Simulation summary

We ran r²SCAN+U on Co3TeO8 (P63mc, hexagonal) and found that its electrons per atom (filled shells, Co 3d) is 7.1, its band centre from the valence band top (filled shells, Co 3d) is -2.42 eV, its electrons per atom (filled shells, Te 5s) is 0.8, its band centre from the valence band top (filled shells, Te 5s) is -10.13 eV, its electrons per atom (filled shells, Te 5p) is 1.3 and its band centre from the valence band top (filled shells, Te 5p) is -6.12 eV.

We ran DFT-r2SCAN on AcBiSnO6 (P-31c, trigonal) and found that its electrons per atom (filled shells, Ac 5f) is 0.4, its band centre from the valence band top (filled shells, Ac 5f) is -1.54 eV, its electrons per atom (filled shells, Sn 5s) is 0.6, its band centre from the valence band top (filled shells, Sn 5s) is -5.43 eV, its electrons per atom (filled shells, Sn 5p) is 0.9 and its band centre from the valence band top (filled shells, Sn 5p) is -3.08 eV.

When BaIn2Al2 (P4/nmm) is calculated with DFT-r2SCAN, the electrons per atom (filled shells, Al 3p) is 2.2 and the band centre from the Fermi level (filled shells, Al 3p) is -3.02 eV.

We ran DFT-r2SCAN on TiVSb (I4/mmm, tetragonal) and found that its electrons per atom (filled shells, Sb 5p) is 3.8 and its band centre from the Fermi level (filled shells, Sb 5p) is -3.91 eV.

We ran DFT-r2SCAN on LaOF (F-43m) and found that its electrons per atom (filled shells, La 5d) is 1.0, its band centre from the valence band top (filled shells, La 5d) is -2.03 eV, its electrons per atom (filled shells, La 4f) is 0.2, its band centre from the valence band top (filled shells, La 4f) is -1.09 eV, its electrons per atom (filled shells, O 2p) is 4.8 and its band centre from the valence band top (filled shells, O 2p) is -0.43 eV.

When Y4ZrCu5 (P4/mmm, tetragonal) is calculated with DFT-r2SCAN, the electrons per atom (filled shells, Y 4d) is 2.3, the band centre from the Fermi level (filled shells, Y 4d) is -1.99 eV, the electrons per atom (filled shells, Zr 4d) is 3.2, the band centre from the Fermi level (filled shells, Zr 4d) is -2.00 eV, the electrons per atom (filled shells, Cu 3d) is 9.7 and the band centre from the Fermi level (filled shells, Cu 3d) is -3.22 eV.

When Sc3In2Se6 (C2/m, monoclinic) is calculated with r²SCAN+rVV10, the electrons per atom (filled shells, Sc 3d) is 1.7, the electrons per atom (filled shells, In 5s) is 1.6, the band centre from the Fermi level (filled shells, In 5s) is -3.46 eV, the electrons per atom (filled shells, In 5p) is 1.2, the electrons per atom (filled shells, Se 4p) is 4.7 and the band centre from the Fermi level (filled shells, Se 4p) is -2.99 eV.

When Ca2PbSnTe4 (P4/mmm, tetragonal) is calculated with r²SCAN+rVV10, the electrons per atom (filled shells, Te 5s) is 1.8, the band centre from the valence band top (filled shells, Te 5s) is -11.25 eV, the electrons per atom (filled shells, Te 5p) is 4.9 and the band centre from the valence band top (filled shells, Te 5p) is -2.62 eV.

We ran DFT-r2SCAN on Ti2CoCu (P4/mmm, tetragonal) and found that its electrons per atom (filled shells, Ti 3d) is 3.0, its band centre from the Fermi level (filled shells, Ti 3d) is -2.02 eV, its electrons per atom (filled shells, Co 3d) is 7.7, its band centre from the Fermi level (filled shells, Co 3d) is -2.68 eV, its electrons per atom (filled shells, Cu 3d) is 9.6 and its band centre from the Fermi level (filled shells, Cu 3d) is -3.66 eV.

When AgGa(SO4)2 (C2/m, monoclinic) is calculated with DFT-r2SCAN, the electrons per atom (filled shells, S 3p) is 1.2, the band centre from the valence band top (filled shells, S 3p) is -7.36 eV, the electrons per atom (filled shells, O 2p) is 4.8 and the band centre from the valence band top (filled shells, O 2p) is -4.13 eV.

We ran DFT-r2SCAN on Ca2Rh3GaGe4 (P-4m2, tetragonal) and found that its electrons per atom (filled shells, Rh 4d) is 8.5, its band centre from the Fermi level (filled shells, Rh 4d) is -2.69 eV, its electrons per atom (filled shells, Ga 4s) is 1.1, its band centre from the Fermi level (filled shells, Ga 4s) is -7.29 eV, its electrons per atom (filled shells, Ga 4p) is 2.3 and its band centre from the Fermi level (filled shells, Ga 4p) is -4.31 eV.

We ran r²SCAN+rVV10 on C11H9Cl2NO2 (P-1) and found that its electrons per atom (filled shells, N 2p) is 3.2, its band centre from the valence band top (filled shells, N 2p) is -3.82 eV, its electrons per atom (filled shells, Cl 3p) is 5.1 and its band centre from the valence band top (filled shells, Cl 3p) is -3.15 eV.

We ran DFT-r2SCAN on Nb14SnSb (Cmmm, orthorhombic) and found that its electrons per atom (filled shells, Sb 5s) is 1.4, its band centre from the Fermi level (filled shells, Sb 5s) is -10.81 eV, its electrons per atom (filled shells, Sb 5p) is 3.3 and its band centre from the Fermi level (filled shells, Sb 5p) is -4.31 eV.

We ran DFT-r2SCAN on RaH2SiP4O14 (P-1, triclinic) and found that its electrons per atom (filled shells, O 2p) is 5.1 and its band centre from the valence band top (filled shells, O 2p) is -2.84 eV.

We ran DFT-r2SCAN on Ba2PmSbO6 (Fm-3m) and found that its electrons per atom (filled shells, Sb 5p) is 1.1, its band centre from the valence band top (filled shells, Sb 5p) is -3.87 eV, its electrons per atom (filled shells, O 2p) is 5.1 and its band centre from the valence band top (filled shells, O 2p) is -1.58 eV.

We ran r²SCAN+rVV10 on Rb2Pa2UTe6 (C2/m, monoclinic) and found that its electrons per atom (filled shells, U 5f) is 3.1, its band centre from the Fermi level (filled shells, U 5f) is -0.88 eV, its electrons per atom (filled shells, Te 5s) is 1.7, its band centre from the Fermi level (filled shells, Te 5s) is -11.36 eV, its electrons per atom (filled shells, Te 5p) is 4.5 and its band centre from the Fermi level (filled shells, Te 5p) is -3.02 eV.

We ran DFT-r2SCAN on Y2Sc2Sn2N (I4/mmm, tetragonal) and found that its electrons per atom (filled shells, Y 4d) is 1.9, its band centre from the Fermi level (filled shells, Y 4d) is -2.40 eV, its electrons per atom (filled shells, Sc 3d) is 1.7, its band centre from the Fermi level (filled shells, Sc 3d) is -2.63 eV, its electrons per atom (filled shells, Sn 5s) is 1.4 and its band centre from the Fermi level (filled shells, Sn 5s) is -7.83 eV.

When C8H14N4O (P-1, triclinic) is calculated with r²SCAN+rVV10, the electrons per atom (filled shells, C 2p) is 2.7, the band centre from the valence band top (filled shells, C 2p) is -5.65 eV, the electrons per atom (filled shells, H 1s) is 0.6, the band centre from the valence band top (filled shells, H 1s) is -5.67 eV, the electrons per atom (filled shells, O 2p) is 4.7 and the band centre from the valence band top (filled shells, O 2p) is -4.02 eV.

When BaLa5In6 (P2/m) is calculated with DFT-r2SCAN, the electrons per atom (filled shells, Ba 5p) is 5.9, the band centre from the Fermi level (filled shells, Ba 5p) is -13.85 eV, the electrons per atom (filled shells, La 5d) is 2.2, the band centre from the Fermi level (filled shells, La 5d) is -1.70 eV, the electrons per atom (filled shells, La 4f) is 0.1 and the band centre from the Fermi level (filled shells, La 4f) is -0.93 eV.

When Ba3IrN3 (P63/m, hexagonal) is calculated with DFT-r2SCAN, the electrons per atom (filled shells, Ba 5p) is 6.0, the band centre from the Fermi level (filled shells, Ba 5p) is -13.61 eV, the electrons per atom (filled shells, Ir 5d) is 6.9, the band centre from the Fermi level (filled shells, Ir 5d) is -4.42 eV, the electrons per atom (filled shells, N 2p) is 4.3 and the band centre from the Fermi level (filled shells, N 2p) is -3.60 eV.

When Au6Ga2Sn (C2/m, monoclinic) is calculated with DFT-r2SCAN, the electrons per atom (filled shells, Sn 5s) is 1.6, the band centre from the Fermi level (filled shells, Sn 5s) is -7.48 eV, the electrons per atom (filled shells, Sn 5p) is 2.8 and the band centre from the Fermi level (filled shells, Sn 5p) is -3.97 eV.

When K2TlAsF6 (P1) is calculated with DFT-r2SCAN, the electrons per atom (filled shells, K 3p) is 6.0, the band centre from the valence band top (filled shells, K 3p) is -11.67 eV, the electrons per atom (filled shells, Tl 6s) is 1.8, the band centre from the valence band top (filled shells, Tl 6s) is -2.59 eV, the electrons per atom (filled shells, Tl 6p) is 0.5 and the band centre from the valence band top (filled shells, Tl 6p) is -2.53 eV.

We ran DFT-r2SCAN on ScAu8Al2 (C2/m) and found that its electrons per atom (filled shells, Sc 3d) is 1.9, its band centre from the Fermi level (filled shells, Sc 3d) is -3.18 eV, its electrons per atom (filled shells, Au 5d) is 9.7, its band centre from the Fermi level (filled shells, Au 5d) is -5.30 eV, its electrons per atom (filled shells, Al 3p) is 2.5 and its band centre from the Fermi level (filled shells, Al 3p) is -4.82 eV.

When Sc10Si3Sb3 (P-62m, hexagonal) is calculated with DFT-r2SCAN, the electrons per atom (filled shells, Sb 5p) is 3.9 and the band centre from the Fermi level (filled shells, Sb 5p) is -3.59 eV.